Calculated properties

With DFT-LDA, we obtain for orthorhombic Ag3 Co4 Ni1 in Cmmm (remark: doubtful: the cell and its end members may not have kept one structure) an energy of mixing from Ni5Ag3 and Co5Ag3 in the Cmmm structure of 21.34 meV/atom.